DFT results

[TASK] Ni₃Si [I4/mmm], (1 0 0) facet, thickness t = 3.5 Å: work function φ = 4.24 eV
[N12] MgRh₄Zn₃ [R-3m], (11-20) facet, thickness t = 8.5 Å: work function φ = 4.32 eV
[LDA] FeCo₃Ge [Cmcm], (1 1 0) facet, thickness t = 7.6 Å: work function φ = 4.53 eV
[LDA] Hf₂PtSi₂ [P4/mbm], (1 0 0) facet, thickness t = 12.6 Å: work function φ = 3.65 eV
[HSE06] NiAlNO [P4/nmm], (101) surface, 9.4 Å film: work function φ = 4.11 eV
[mTASK] D019 Ni₃Al, (0001) facet, thickness t = 8.1 Å (remark: doubtful): work function φ = 4.46 eV
[HISS] La₄GaSb [C2/c], (1 0 0) facet, thickness t = 4.1 Å: work function φ = 2.82 eV
[r²SCAN] La5As4S [I4/mmm], (110) surface, 6.1 Å film: work function φ = 2.65 eV
[TM] Hf₃Ti₂Se₁₀, Ta-on-Hf substitution (site 2 of 2) in a sheet, 1 out of 6: work function φ = 5.12 eV
[HISS] Y₆Ru₅Ag, thin (001)-oriented layer, ≈7-Å-thick layer, film plane {110} in the underlying cubic frame: work function φ = 3.77 eV
[HSE06] Co4Cu [I4/m], (101) surface, 8.9 Å film: work function φ = 3.94 eV
[PBEsol] Ca2PtP [Amm2], (010) surface, 6.4 Å film: work function φ = 3.57 eV
[PBEsol] MgTi2C [R-3m], (11-20) surface, 7.7 Å film: work function φ = 3.39 eV
[HSE06] YAlSi, thin (110)-oriented layer, ca. 7 Å thick, in the ordered crystal's own setting, outermost Al sites occupied by Ga: work function φ = 3.91 eV
[PBEsol] Ir₂Sn₃ [C2/c], (1 0 0) facet, thickness t = 9.9 Å: work function φ = 4.30 eV
[BEEF-vdW] Mn₃Sn, thin (10-10)-oriented layer, approximately 9 Å thick, with Pb on the outermost Sn sites (remark: doubtful): work function φ = 4.45 eV
[BEEF-vdW] TaW₅ [C2/m], (1 0 0) facet, thickness t = 14.3 Å: work function φ = 4.42 eV
[vdW-DF2] MoPt₃Ni₃ [P6₃/m], (0001) facet, thickness t = 10.7 Å: work function φ = 5.57 eV
[r²SCAN] Ni2AuIn2 [P4/mbm], (100) surface, 10.3 Å film: work function φ = 4.25 eV
[mTASK] Hf₅N₄ [I4/m], (1 0 1) facet, thickness t = 11.5 Å: work function φ = 2.53 eV
[r²SCAN+SOC] Hf2STe3 [C2/m], sheet, 3 layers: work function φ = 4.79 eV
[HSE06] Au2GeBi2 [P-1], (010) surface, 18.0 Å film: work function φ = 4.11 eV
[PBEsol] V4MnAl [P4/mmm], (110) surface, 4.2 Å film: work function φ = 4.59 eV
[HSE12s] Ta₂Mo₅ [R-3m], (10-11) facet, thickness t = 7.6 Å: work function φ = 3.99 eV
[LDA] BaIrRh2In4 [R-3m], (10-10) surface, 5.2 Å film: work function φ = 3.54 eV
[MS-B86bl] BeGeSb2 [I-42d], (110) surface, 6.2 Å film: work function φ = 4.73 eV
[LDA] CrB4 [Pnnm], (001) surface, 8.5 Å film: work function φ = 4.90 eV
[vdW-DF-cx] Hf₃Fe₂In [P4/mmm], (1 1 0) facet, thickness t = 12.9 Å: work function φ = 3.87 eV
[PBEsol] Au₄InSnSb₂ [I4/mmm], (1 0 0) facet, thickness t = 8.5 Å: work function φ = 4.44 eV
[PBEsol] AgSeO3, neutral Se-on-Ag antisite in a sheet, 20-atom cell: work function φ = 5.57 eV
[mBEEF] HfRuSi [Pnma], (010) surface, 4.0 Å film: work function φ = 4.47 eV
[LDA] RuGeSi [P4/nmm], (0 0 1) facet, thickness t = 5.4 Å: work function φ = 5.02 eV